Relaxed structures from a DFT study of Al on Si's site at the C core of the Frank partial of vacancy type in SiC (P63mc)

They can include metastable forms and reference structures, such as a clean host or a free molecule. Learned potentials proposed many of the starting structures, and made any amorphous part.

The defect in the dipole's cell (AlC360Si359, charge -1), relaxed in r2SCAN:
720
Lattice="15.9459 -19.0004 0.0069 16.0182 19.0004 0.1043 0 0 12.3107" pbc="T T T"
Si 19.473 -8.435 0.049
C 14.195 -6.488 0.049
C 21.252 -8.998 0.052
C 19.481 -6.547 0.071
Si 15.979 -5.926 0.068
Si 21.235 -5.867 0.074
C 16.03 -4.057 0.104
C 21.254 -4.001 0.094
C 10.707 -3.681 0.066
Si 17.793 -3.436 0.11
Si 12.566 -3.321 0.101
C 17.879 -1.564 0.15
C 8.981 2.858 0.12
Si 21.249 3.991 0.147
C 10.691 5.593 0.118
Si 7.12 5.742 0.067
C 16.012 5.929 0.124
C 21.277 5.852 0.107
Si 12.456 6.367 0.12
Si 17.77 6.57 0.116
C 7.126 7.652 0.065
C 12.468 8.25 0.098
C 17.769 8.463 0.091
Si 10.659 8.676 0.088
Si 15.991 9.077 0.091
C 10.663 10.56 0.066
C 12.793 -1.536 0.177
Al 10.974 -0.944 0.223
Si 16.134 -0.938 0.16
Si 21.36 -0.914 0.151
C 16.129 0.929 0.193
Si 14.387 1.545 0.208
Si 19.541 1.55 0.223
C 14.296 3.409 0.164
C 19.495 3.422 0.157
Si 10.738 3.718 0.158
Si 16.031 4.054 0.154
C 21.279 0.916 0.305
C 11.04 0.952 0.299
Si 9.242 1.005 0.407
Si 6.355 0.231 1.224
C 4.484 -0.358 1.344
C 25.257 0.461 1.345
C 7.982 -3.323 1.402
C 2.622 -2.902 1.444
Si 4.453 -2.305 1.418
Si 0.787 0.323 1.423
C 16.78 -16.753 1.468
C 18.616 -14.201 1.52
C 13.232 -14.037 1.499
Si 15.031 -13.487 1.512
Si 20.407 -13.52 1.548
C 15.041 -11.569 1.542
C 9.73 -11.096 1.517
Si 13.285 -10.819 1.535
C 7.944 -8.384 1.501
Si 11.512 -8.139 1.537
C 6.159 -5.676 1.476
Si 7.966 -5.219 1.46
Si 24.229 -1.105 1.538
C 30.889 -0.307 1.536
Si 27.184 0.532 1.478
C 6.343 2.285 1.481
Si 2.664 2.876 1.469
C 20.4 -11.589 1.574
Si 18.608 -10.997 1.562
C 18.597 -9.097 1.581
C 13.265 -8.929 1.554
C 23.924 -8.75 1.601
Si 16.829 -8.456 1.576
Si 22.118 -8.308 1.596
C 16.844 -6.567 1.603
C 22.118 -6.439 1.61
C 11.518 -6.26 1.554
Si 18.609 -5.936 1.614
Si 13.338 -5.829 1.592
Si 23.865 -5.713 1.6
C 18.647 -4.064 1.642
C 13.4 -3.989 1.642
C 23.844 -3.892 1.597
Si 20.396 -3.405 1.642
Si 9.797 -2.982 1.621
Si 25.497 -2.979 1.592
C 29.107 -2.934 1.566
C 27.364 2.522 1.562
Si 29.186 3.027 1.574
Si 8.04 3.301 1.63
Si 23.878 3.802 1.577
C 8.029 5.217 1.62
C 23.933 5.648 1.588
Si 25.754 6.007 1.601
Si 9.779 6.089 1.646
Si 20.415 6.509 1.644
C 9.797 7.978 1.629
Si 7.982 8.37 1.606
C 15.124 8.422 1.635
C 20.418 8.392 1.622
Si 23.994 8.729 1.608
Si 13.328 8.937 1.631
Si 18.655 9.078 1.626
C 13.318 10.839 1.608
C 18.64 10.976 1.607
Si 11.51 11.295 1.602
Si 22.2 11.418 1.602
Si 16.856 11.633 1.604
C 11.495 13.212 1.589
C 16.838 13.555 1.583
Si 13.215 14.086 1.58
Si 18.636 14.174 1.576
Si 14.969 16.754 1.553
Si 15.181 -3.412 1.651
C 15.297 -1.551 1.709
C 20.495 -1.544 1.684
Si 13.558 -0.92 1.709
Si 18.734 -0.938 1.694
Si 16.959 1.56 1.732
C 11.688 3.325 1.718
C 16.899 3.438 1.696
C 22.094 3.36 1.691
Si 13.411 3.986 1.7
Si 18.642 4.055 1.691
C 13.375 5.841 1.664
C 18.642 5.932 1.659
Si 15.126 6.534 1.659
C 13.575 0.926 1.759
C 18.7 0.928 1.752
Si 11.825 1.499 1.798
C 9.87 -1.187 1.887
Si 22.169 1.515 1.883
C 8.736 -0.069 2.074
C 7.254 -0.548 2.631
Si 24.478 1.276 2.831
Si 7.179 -2.503 2.899
Si 3.564 0.303 2.916
C 14.039 -16.691 3.003
Si 15.872 -16.098 3.013
C 15.912 -14.172 3.046
Si 12.382 -13.295 3.043
Si 8.846 -7.842 3.04
C 8.83 -5.946 3.018
Si 5.311 -4.944 3.007
C 5.34 -3.004 2.968
C 1.713 -0.325 2.953
C 28.056 -0.27 3.039
C 3.583 2.236 3
Si 5.405 2.906 3.027
Si 17.713 -13.557 3.062
C 17.716 -11.637 3.093
C 12.383 -11.382 3.07
Si 15.942 -10.969 3.087
Si 21.264 -10.887 3.122
Si 10.637 -10.564 3.059
C 15.935 -9.074 3.108
C 21.252 -8.998 3.129
C 10.6 -8.674 3.07
Si 14.177 -8.364 3.101
Si 19.473 -8.435 3.126
Si 24.798 -8.044 3.141
C 14.197 -6.49 3.128
C 19.481 -6.547 3.149
C 24.799 -6.172 3.138
Si 15.981 -5.928 3.146
Si 10.661 -5.563 3.092
Si 26.52 -5.271 3.134
C 10.709 -3.705 3.143
Si 22.991 -3.318 3.135
C 26.492 -3.34 3.127
Si 28.156 -2.334 3.099
C 23.158 -1.421 3.109
Si 29.958 0.356 3.072
C 24.698 3.094 3.094
Si 26.543 3.327 3.111
C 5.382 4.871 3.08
C 26.601 5.249 3.135
Si 7.119 5.743 3.144
Si 23.075 6.333 3.139
C 7.126 7.653 3.143
C 23.077 8.207 3.146
C 10.662 10.561 3.143
C 21.303 10.848 3.144
C 15.973 10.981 3.147
Si 14.173 11.55 3.143
Si 19.537 11.588 3.141
C 14.145 13.493 3.123
C 19.525 13.507 3.12
Si 15.926 14.187 3.118
C 15.899 16.117 3.096
Si 17.724 16.75 3.084
Si 21.235 -5.867 3.152
C 16.033 -4.06 3.183
C 21.254 -4 3.172
Si 17.795 -3.437 3.188
Si 12.546 -3.33 3.176
C 17.883 -1.564 3.232
Si 16.141 -0.935 3.241
Si 21.361 -0.914 3.229
C 8.989 2.87 3.201
C 14.3 3.41 3.243
C 19.495 3.422 3.235
Si 10.739 3.744 3.234
Si 21.25 3.991 3.225
Si 16.034 4.055 3.232
C 10.689 5.606 3.197
C 16.013 5.93 3.202
C 21.277 5.852 3.185
Si 12.458 6.371 3.197
Si 17.771 6.571 3.194
C 12.468 8.252 3.175
C 17.769 8.464 3.169
Si 10.659 8.677 3.165
Si 21.321 8.959 3.156
Si 15.991 9.077 3.169
C 12.688 -1.507 3.258
Si 10.966 -0.87 3.313
C 16.132 0.931 3.274
Si 14.391 1.548 3.283
Si 19.541 1.551 3.301
C 11.042 0.922 3.374
C 21.279 0.916 3.383
Si 9.223 1.029 3.481
Si 6.351 0.228 4.303
C 4.485 -0.358 4.425
C 25.258 0.461 4.423
C 16.78 -16.753 4.546
Si 7.971 -5.216 4.539
C 7.998 -3.312 4.484
C 2.623 -2.902 4.522
Si 4.455 -2.305 4.495
Si 0.787 0.323 4.502
Si 2.664 2.876 4.547
C 18.616 -14.201 4.597
C 13.232 -14.037 4.577
Si 15.031 -13.487 4.59
Si 20.407 -13.52 4.626
C 15.041 -11.57 4.62
C 9.731 -11.096 4.595
Si 18.608 -10.997 4.639
Si 13.285 -10.82 4.613
C 13.265 -8.93 4.632
C 7.944 -8.384 4.579
Si 11.513 -8.142 4.615
C 11.519 -6.263 4.633
C 6.164 -5.671 4.554
C 29.107 -2.934 4.643
Si 24.23 -1.105 4.615
C 30.889 -0.306 4.614
Si 27.184 0.532 4.555
C 6.346 2.286 4.559
C 27.364 2.522 4.639
Si 14.969 16.754 4.631
C 20.4 -11.589 4.652
C 18.598 -9.097 4.658
C 23.924 -8.749 4.679
Si 16.829 -8.456 4.654
Si 22.118 -8.308 4.673
C 16.845 -6.568 4.681
C 22.117 -6.439 4.688
Si 18.609 -5.937 4.691
Si 13.338 -5.827 4.668
Si 23.865 -5.713 4.678
C 18.649 -4.065 4.72
C 13.398 -3.98 4.714
C 23.844 -3.892 4.675
Si 15.181 -3.415 4.726
Si 20.397 -3.405 4.72
Si 9.82 -3 4.684
Si 25.497 -2.979 4.669
Si 29.186 3.027 4.652
Si 8.04 3.306 4.712
Si 23.878 3.802 4.655
C 8.028 5.219 4.698
C 23.933 5.649 4.666
C 13.373 5.841 4.742
C 18.643 5.932 4.736
Si 25.754 6.007 4.678
Si 9.777 6.095 4.726
Si 15.126 6.535 4.736
Si 20.416 6.51 4.721
C 9.796 7.981 4.708
Si 7.981 8.371 4.684
C 15.123 8.422 4.713
C 20.418 8.392 4.7
Si 23.994 8.728 4.686
Si 13.328 8.938 4.709
Si 18.655 9.078 4.703
C 13.318 10.84 4.686
C 18.64 10.977 4.684
Si 11.509 11.295 4.68
Si 22.202 11.42 4.68
Si 16.857 11.633 4.682
C 11.494 13.212 4.667
C 16.838 13.555 4.66
Si 13.215 14.086 4.658
Si 18.637 14.174 4.653
C 15.28 -1.552 4.774
C 20.496 -1.544 4.762
Si 13.548 -0.915 4.794
Si 18.736 -0.937 4.773
C 13.572 0.928 4.833
C 18.701 0.928 4.831
Si 16.961 1.562 4.81
C 11.683 3.324 4.786
C 16.9 3.44 4.775
C 22.095 3.36 4.768
Si 13.413 3.987 4.775
Si 18.643 4.056 4.769
C 9.955 -1.175 4.896
Si 11.83 1.507 4.883
Si 22.169 1.515 4.96
C 8.765 -0.066 5.131
C 7.279 -0.556 5.696
Si 24.478 1.276 5.908
C 5.344 -3.002 6.045
Si 7.182 -2.506 5.98
C 1.714 -0.325 6.031
Si 3.565 0.304 5.996
C 14.039 -16.691 6.081
Si 15.872 -16.098 6.09
C 15.912 -14.172 6.124
Si 17.713 -13.557 6.14
Si 12.382 -13.295 6.121
C 12.383 -11.383 6.147
Si 10.637 -10.565 6.137
C 10.6 -8.675 6.148
Si 8.847 -7.843 6.117
C 8.832 -5.947 6.096
Si 5.313 -4.944 6.085
C 28.056 -0.269 6.117
Si 29.958 0.356 6.149
C 3.584 2.236 6.077
Si 5.406 2.906 6.106
C 17.716 -11.637 6.171
Si 15.942 -10.968 6.164
Si 21.264 -10.887 6.2
C 15.935 -9.074 6.186
C 21.252 -8.997 6.207
Si 14.177 -8.363 6.178
Si 19.473 -8.435 6.204
Si 24.798 -8.043 6.219
C 14.195 -6.487 6.205
C 19.481 -6.548 6.227
C 24.799 -6.171 6.216
Si 15.981 -5.928 6.223
Si 21.235 -5.867 6.23
Si 10.661 -5.566 6.171
Si 26.52 -5.271 6.212
C 21.255 -4.001 6.25
C 10.71 -3.707 6.22
Si 22.992 -3.318 6.213
C 26.492 -3.34 6.205
Si 28.156 -2.334 6.177
C 23.159 -1.421 6.187
C 24.698 3.094 6.172
Si 26.543 3.327 6.188
C 5.382 4.871 6.159
C 26.601 5.249 6.213
Si 7.118 5.745 6.224
Si 23.075 6.333 6.217
C 7.126 7.654 6.221
C 23.077 8.207 6.223
C 17.769 8.464 6.247
Si 10.659 8.678 6.243
Si 21.321 8.959 6.234
Si 15.991 9.077 6.247
C 10.662 10.561 6.221
C 21.303 10.849 6.221
C 15.973 10.981 6.225
Si 14.173 11.55 6.22
Si 19.538 11.588 6.219
C 14.145 13.493 6.2
C 19.526 13.508 6.197
Si 15.926 14.187 6.195
C 15.899 16.117 6.173
Si 17.725 16.75 6.162
C 16.032 -4.059 6.259
Si 17.794 -3.437 6.265
Si 12.549 -3.331 6.257
C 17.876 -1.564 6.305
C 12.696 -1.508 6.339
Si 16.132 -0.935 6.315
Si 21.363 -0.914 6.306
C 16.13 0.931 6.349
C 8.99 2.866 6.277
C 14.298 3.41 6.319
C 19.496 3.423 6.312
Si 10.737 3.742 6.312
Si 21.25 3.992 6.303
Si 16.034 4.055 6.309
C 10.689 5.604 6.273
C 16.012 5.93 6.28
C 21.278 5.853 6.262
Si 12.458 6.371 6.276
Si 17.771 6.571 6.271
C 12.468 8.252 6.253
Si 10.984 -0.863 6.389
C 11.05 0.926 6.45
Si 14.39 1.548 6.363
Si 19.542 1.552 6.379
C 21.281 0.916 6.46
Si 9.229 1.023 6.559
Si 6.361 0.227 7.381
C 4.49 -0.358 7.501
C 25.257 0.461 7.501
C 16.78 -16.753 7.624
C 6.164 -5.672 7.632
Si 7.971 -5.218 7.619
C 7.999 -3.315 7.563
C 2.624 -2.901 7.599
Si 4.456 -2.305 7.573
Si 0.786 0.323 7.579
Si 27.184 0.532 7.633
C 6.348 2.285 7.636
Si 2.664 2.876 7.624
C 18.616 -14.201 7.675
C 13.232 -14.037 7.655
Si 15.031 -13.487 7.667
Si 20.407 -13.52 7.704
C 15.041 -11.57 7.697
C 20.4 -11.589 7.73
C 9.731 -11.096 7.673
Si 18.607 -10.997 7.717
Si 13.285 -10.82 7.691
C 18.598 -9.097 7.736
C 13.265 -8.93 7.709
Si 16.829 -8.456 7.732
C 7.944 -8.384 7.656
Si 11.513 -8.143 7.694
C 11.519 -6.264 7.711
Si 13.338 -5.828 7.746
Si 25.497 -2.979 7.747
C 29.107 -2.934 7.721
Si 24.23 -1.105 7.694
C 30.888 -0.306 7.691
C 27.364 2.522 7.717
Si 29.186 3.028 7.729
Si 23.878 3.802 7.733
C 23.933 5.649 7.744
C 11.494 13.212 7.744
C 16.839 13.555 7.738
Si 13.215 14.086 7.736
Si 18.637 14.175 7.731
Si 14.969 16.754 7.709
C 23.924 -8.749 7.756
Si 22.118 -8.308 7.751
C 16.845 -6.568 7.758
C 22.118 -6.439 7.766
Si 18.609 -5.937 7.769
Si 23.865 -5.713 7.756
C 18.649 -4.064 7.797
C 13.398 -3.981 7.792
C 23.844 -3.892 7.753
Si 15.181 -3.415 7.804
Si 20.397 -3.405 7.797
Si 9.821 -3.003 7.761
C 20.497 -1.544 7.837
Si 18.736 -0.937 7.846
Si 8.042 3.305 7.792
C 22.095 3.36 7.846
Si 18.643 4.056 7.847
C 8.029 5.219 7.775
C 13.374 5.841 7.819
C 18.643 5.932 7.814
Si 25.754 6.007 7.756
Si 9.778 6.093 7.805
Si 15.126 6.534 7.815
Si 20.415 6.51 7.799
C 9.796 7.98 7.785
Si 7.982 8.371 7.762
C 15.123 8.422 7.79
C 20.418 8.392 7.777
Si 23.994 8.728 7.763
Si 13.328 8.938 7.788
Si 18.655 9.078 7.781
C 13.318 10.839 7.763
C 18.64 10.977 7.762
Si 11.509 11.295 7.758
Si 22.202 11.419 7.757
Si 16.857 11.633 7.759
C 15.281 -1.552 7.852
C 9.958 -1.175 7.935
Si 13.548 -0.915 7.882
C 13.573 0.928 7.912
C 18.701 0.928 7.906
Si 16.961 1.562 7.887
C 11.684 3.324 7.862
C 16.9 3.44 7.851
Si 13.412 3.987 7.853
Si 11.831 1.507 7.968
Si 22.169 1.515 8.038
C 8.769 -0.071 8.204
C 7.284 -0.564 8.768
Si 24.478 1.276 8.986
C 5.342 -3.004 9.123
Si 7.182 -2.512 9.061
C 1.714 -0.325 9.108
Si 3.566 0.304 9.073
C 14.039 -16.691 9.159
Si 15.872 -16.098 9.168
C 15.912 -14.172 9.202
Si 17.713 -13.557 9.217
Si 12.382 -13.295 9.199
C 17.716 -11.637 9.249
C 12.383 -11.382 9.225
Si 15.942 -10.968 9.242
Si 10.637 -10.564 9.215
C 10.6 -8.675 9.226
Si 8.846 -7.844 9.195
C 8.83 -5.949 9.175
Si 5.311 -4.946 9.164
C 28.056 -0.269 9.194
Si 29.958 0.356 9.227
C 3.584 2.237 9.154
Si 5.406 2.905 9.184
C 24.699 3.094 9.25
C 5.382 4.871 9.236
Si 17.725 16.751 9.239
Si 21.264 -10.887 9.277
C 15.935 -9.074 9.263
C 21.252 -8.997 9.285
Si 14.177 -8.364 9.255
Si 19.473 -8.435 9.282
Si 24.798 -8.044 9.296
C 14.196 -6.49 9.281
C 19.481 -6.547 9.305
C 24.799 -6.172 9.294
Si 15.981 -5.928 9.3
Si 21.235 -5.867 9.308
Si 10.659 -5.565 9.25
Si 26.52 -5.271 9.29
C 16.034 -4.06 9.335
C 21.254 -4 9.327
C 10.706 -3.707 9.297
Si 17.795 -3.437 9.342
Si 12.545 -3.33 9.338
Si 22.991 -3.318 9.291
C 26.492 -3.34 9.283
Si 28.156 -2.334 9.255
C 23.157 -1.421 9.265
Si 26.543 3.327 9.266
C 26.601 5.249 9.29
Si 7.119 5.744 9.301
C 21.277 5.852 9.34
Si 23.075 6.332 9.295
Si 17.77 6.571 9.349
C 7.126 7.653 9.298
C 23.077 8.206 9.301
C 12.468 8.251 9.331
C 17.769 8.464 9.324
Si 10.659 8.677 9.322
Si 21.321 8.958 9.311
Si 15.991 9.077 9.325
C 10.662 10.56 9.299
C 21.303 10.847 9.298
C 15.973 10.981 9.302
Si 14.173 11.55 9.298
Si 19.537 11.588 9.297
C 14.145 13.493 9.278
C 19.525 13.507 9.274
Si 15.926 14.187 9.273
C 15.899 16.117 9.25
C 17.884 -1.564 9.378
C 12.689 -1.507 9.418
Si 16.143 -0.934 9.389
Si 21.361 -0.914 9.384
C 16.131 0.932 9.424
Si 14.39 1.547 9.444
C 8.99 2.864 9.353
C 14.298 3.41 9.396
C 19.495 3.422 9.39
Si 10.738 3.738 9.391
Si 21.25 3.991 9.38
Si 16.033 4.054 9.387
C 10.689 5.602 9.351
C 16.012 5.93 9.357
Si 12.458 6.37 9.354
Si 10.965 -0.868 9.464
C 11.047 0.924 9.525
C 21.279 0.916 9.538
Si 19.541 1.551 9.456
Si 9.225 1.019 9.641
Si 6.366 0.229 10.459
C 7.981 -3.333 10.642
C 4.489 -0.357 10.577
C 25.257 0.461 10.578
C 16.78 -16.753 10.701
C 13.232 -14.037 10.732
Si 15.031 -13.487 10.745
C 7.944 -8.384 10.735
C 6.158 -5.679 10.71
Si 7.965 -5.224 10.698
C 2.623 -2.902 10.676
Si 4.455 -2.305 10.651
Si 0.786 0.323 10.656
Si 27.184 0.532 10.711
C 6.346 2.285 10.713
Si 2.664 2.876 10.702
C 18.616 -14.201 10.752
Si 20.407 -13.52 10.781
C 15.041 -11.569 10.775
C 20.4 -11.589 10.807
C 9.73 -11.096 10.751
Si 18.607 -10.997 10.795
Si 13.285 -10.819 10.769
C 18.597 -9.097 10.814
C 13.265 -8.928 10.787
C 23.924 -8.75 10.834
Si 16.829 -8.456 10.81
Si 22.118 -8.308 10.829
Si 11.512 -8.139 10.772
C 16.844 -6.567 10.836
C 22.118 -6.439 10.843
C 11.517 -6.259 10.79
Si 18.609 -5.936 10.847
Si 13.339 -5.829 10.821
Si 23.865 -5.713 10.833
C 23.844 -3.892 10.83
Si 9.8 -2.991 10.829
Si 25.497 -2.979 10.825
C 29.107 -2.934 10.799
Si 24.229 -1.105 10.771
C 30.888 -0.306 10.769
C 27.364 2.522 10.795
Si 29.186 3.027 10.807
Si 23.878 3.802 10.81
C 23.933 5.648 10.821
Si 25.754 6.007 10.834
Si 7.983 8.37 10.84
Si 23.994 8.728 10.842
C 13.318 10.839 10.841
C 18.64 10.976 10.839
Si 11.51 11.295 10.835
Si 22.2 11.416 10.835
Si 16.857 11.633 10.837
C 11.495 13.212 10.822
C 16.838 13.555 10.815
Si 13.215 14.086 10.813
Si 18.636 14.174 10.809
Si 14.969 16.754 10.786
C 18.647 -4.064 10.875
C 13.401 -3.988 10.864
Si 15.182 -3.412 10.879
Si 20.396 -3.405 10.875
C 15.299 -1.551 10.915
C 20.495 -1.544 10.916
C 9.882 -1.183 10.936
Si 18.734 -0.938 10.926
Si 8.041 3.302 10.869
C 11.685 3.317 10.935
C 16.899 3.438 10.93
C 22.094 3.36 10.924
Si 13.409 3.983 10.93
Si 18.642 4.055 10.925
C 8.029 5.217 10.852
C 13.374 5.839 10.897
C 18.642 5.932 10.892
Si 9.78 6.089 10.884
Si 15.125 6.533 10.892
Si 20.415 6.509 10.877
C 9.797 7.977 10.863
C 15.123 8.421 10.868
C 20.418 8.392 10.854
Si 13.328 8.937 10.865
Si 18.655 9.078 10.859
Si 13.562 -0.921 10.961
C 13.574 0.926 10.988
C 18.7 0.928 10.985
Si 16.959 1.56 10.965
Si 11.822 1.489 11.058
Si 22.168 1.515 11.116
C 8.754 -0.072 11.282
C 7.269 -0.565 11.852
Si 7.174 -2.514 12.134
Si 3.565 0.303 12.148
Si 24.478 1.276 12.064
C 14.039 -16.691 12.236
Si 15.872 -16.098 12.246
Si 5.309 -4.947 12.24
C 5.336 -3.005 12.201
C 1.713 -0.325 12.185
C 3.583 2.236 12.232
C 15.912 -14.172 12.279
Si 17.713 -13.557 12.295
Si 12.382 -13.295 12.276
C 17.716 -11.637 12.326
C 12.383 -11.382 12.303
Si 15.942 -10.968 12.32
Si 10.637 -10.564 12.293
C 15.935 -9.074 12.341
C 10.599 -8.676 12.303
Si 14.177 -8.363 12.333
Si 8.848 -7.841 12.273
C 8.833 -5.945 12.252
Si 10.661 -5.547 12.328
Si 28.156 -2.335 12.333
C 23.157 -1.421 12.342
C 28.056 -0.27 12.272
Si 29.958 0.356 12.305
Si 5.405 2.906 12.26
C 24.698 3.094 12.328
Si 26.543 3.327 12.344
C 5.382 4.871 12.313
C 15.899 16.117 12.328
Si 17.725 16.75 12.317
Si 21.265 -10.887 12.355
Si 24.798 -8.044 12.374
C 24.799 -6.172 12.371
Si 26.52 -5.271 12.367
Si 22.991 -3.318 12.368
C 26.492 -3.34 12.361
C 26.601 5.249 12.368
Si 23.075 6.332 12.372
C 23.077 8.206 12.379
Si 21.321 8.958 12.389
C 21.302 10.846 12.377
C 15.973 10.981 12.38
Si 14.173 11.55 12.376
Si 19.537 11.587 12.374
C 14.145 13.493 12.356
C 19.523 13.506 12.352
Si 15.926 14.187 12.351
